{"formula": "P42/nmc-phase HfO2 whose cation sites are 18.8% Cr and whose O sites are 4.69% vacant, the vacancies compensating the dopant", "case": "fully relaxed Hf26Cr6O61 supercell, one special quasi-random structure", "xc": "hybrid DFT (HSE06)", "remark": "not checked against measurements; the tetragonal cell is distorted, and is tetragonal only on average", "short lattice constant of the pseudocubic cell [Å]": 5.034, "intermediate axis length of the pseudocubic unit cell [Å]": 5.040, "longest cell edge in the pseudocubic setting [Å]": 5.107}
{"formula": "vacancy-compensated antipolar Pbca-ZrO2 (6.25 cation% Al, 6.25 cation% Ga, 3.12% of O sites vacant)", "case": "fully relaxed Zr28Al2Ga2O62 supercell, one special quasi-random structure", "xc": "DFT (PBEsol)", "remark": "not checked against measurements", "short lattice constant of the pseudocubic cell [Å]": 5.023, "intermediate axis length of the pseudocubic unit cell [Å]": 5.051, "longest cell edge in the pseudocubic setting [Å]": 5.180}
{"formula": "antipolar orthorhombic (Pbca) ZrO2 with La on 6.25% of the cation sites, Ge on 3.12% of the cation sites and compensating vacancies on 1.56% of the O sites", "case": "stress-free, one quasi-random Zr29La2GeO63 cell", "xc": "r2SCAN+rVV10", "remark": "not checked against measurements", "short lattice constant of the pseudocubic cell [Å]": 5.061, "intermediate axis length of the pseudocubic unit cell [Å]": 5.116, "longest cell edge in the pseudocubic setting [Å]": 5.267}
{"formula": "monoclinic P21/c HfO2 with 6.25% Sn substitution on the cation sublattice and 3.12% uncompensated vacancies on the O sublattice", "case": "fully relaxed Hf30Sn2O62 supercell, one special quasi-random structure", "xc": "DFT (PBEsol)", "remark": "not checked against measurements", "short lattice constant of the pseudocubic cell [Å]": 5.076, "intermediate axis length of the pseudocubic unit cell [Å]": 5.172, "longest cell edge in the pseudocubic setting [Å]": 5.279}